Computed values

| Compound | Symmetry | Case | measured | Method | Remark | E_surf [J/m2] |
|---|---|---|---|---|---|---|
| Cd2SeTe (11-20) surface | No. 156 | film thickness 8.9 Å | - | PET-OMAD-S (machine-learned potential) | - | 0.23 |
| TiAlC2 (10-10) surface | No. 166 | film thickness 3.6 Å | - | PET-OMAD-S (machine-learned potential) | - | 1.68 |
| rock-salt CdSe (001) surface | - | film thickness 17.2 Å | - | GGA-PBE | - | 0.22 |
| γ-TiCu | P4/nmm | (001) surface, 11.7 Å film | - | GGA-PBEsol | - | 2.73 |
| tetrataenite (NiFe) | - | (110) surface, film thickness 7.0 Å | - | r2SCAN meta-GGA | doubtful: it includes the strain energy of another functional's geometry | 2.55 |
| HfTiO4 | I-4m2 | (100) surface, 7.8 Å film | - | PET-OMat-S (machine-learned potential) | - | 0.67 |
| L21 VMn2Al (110) surface | - | film thickness 4.1 Å | - | SevenNet-0 (machine-learned potential) | - | 2.37 |
| rock-salt KCl (001) surface | No. 225 | film thickness 15.6 Å | surface energy 0.11 J/m² ((001) face, extrapolated to 0 K, cleavage or contact angle) | r2SCAN meta-GGA | doubtful: it includes the strain energy of another functional's geometry | 0.15 |
| YZnAsO (100) surface | No. 129 | film thickness 7.9 Å | - | GGA-PBE | - | 0.83 |
| Ru3Ga (0001) surface | No. 194 | film thickness 8.6 Å | - | DFT-LDA | doubtful: it includes the strain energy of another functional's geometry | 2.13 |
| PbGe | F-43m | (110) surface, 4.6 Å film | - | GGA-PBE | - | 0.41 |
| CoFe | P-6m2 | (11-20) surface, 8.6 Å film | - | GGA-PBE | doubtful | 3.34 |
| CuPt-ordered InGaSb2 (11-20) surface | No. 160 | film thickness 4.5 Å | - | DFT-LDA | doubtful: it includes the strain energy of another functional's geometry | 0.49 |
| hexagonal close-packed Y (10-11) surface | - | film thickness 8.2 Å | - | vdW-DF-C09 | - | 1.32 |
| Ga2NP | P3m1 | (11-20) surface, 7.0 Å film | - | r2SCAN meta-GGA | doubtful: it includes the strain energy of another functional's geometry | 0.43 |
| Cu2Sb-type Fe2As (100) surface | - | film thickness 9.2 Å | - | DFT-LDA | doubtful: it includes the strain energy of another functional's geometry | 2.05 |
| MnNiP (010) surface | No. 62 | film thickness 6.9 Å | - | DFT-LDA | doubtful: it includes the strain energy of another functional's geometry | 2.29 |
| RuTe2 (001) surface | No. 205 | film thickness 12.9 Å | - | PET-OMAD-S (machine-learned potential) | - | 0.98 |
| zinc-blende AlAs (110) surface | No. 216 | film thickness 16.1 Å | - | PET-MAD-S 1.6 (machine-learned potential) | - | 0.83 |
| GaVC2 (11-20) surface | No. 156 | film thickness 8.4 Å | - | GGA-PBE | doubtful: it includes the strain energy of another functional's geometry | 1.31 |
| In2S3 (11-20) surface | No. 148 | film thickness 9.7 Å | - | DFT-LDA | - | 0.49 |
| Nb3Te4 (0001) surface | No. 176 | film thickness 5.5 Å | - | r2SCAN meta-GGA | doubtful: it includes the strain energy of another functional's geometry | 0.69 |
| Ga3P2As | P3m1 | (11-20) surface, 5.8 Å film | - | PET-OMat-S+D3(BJ) (machine-learned potential) | - | 0.97 |
| rock-salt LiCl (001) surface | - | film thickness 15.4 Å | - | PET-OMAD-S+D3(BJ) (machine-learned potential) | - | 0.40 |
| CaGaGeH (11-20) surface | No. 156 | film thickness 4.2 Å | - | r2SCAN meta-GGA | - | 0.84 |
| ScCdInO4 (11-20) surface | No. 160 | film thickness 8.7 Å | - | GGA-PBE | - | 0.91 |
| orthorhombic PtSi | Pnma | (100) surface, 13.9 Å film | - | DFT-LDA | doubtful: it includes the strain energy of another functional's geometry | 1.83 |
| Si2CGe | P63mc | (11-20) surface, 3.4 Å film | - | PET-OMat-S (machine-learned potential) | - | 0.38 |
| Hg2Zn2S3Se (11-20) surface | No. 156 | film thickness 6.1 Å | - | PET-MAD-S 1.6 (machine-learned potential) | - | 0.32 |
| MgCuO3 (0001) surface | No. 148 | film thickness 9.1 Å | - | r2SCAN+D3(BJ) | doubtful: it includes the strain energy of another functional's geometry | 1.01 |
| IrNi2Au (110) surface | No. 47 | film thickness 8.7 Å | - | PET-OMat-S (machine-learned potential) | - | 1.58 |
| TaWMo (100) surface | No. 42 | film thickness 4.8 Å | - | GGA-PBEsol | - | 3.79 |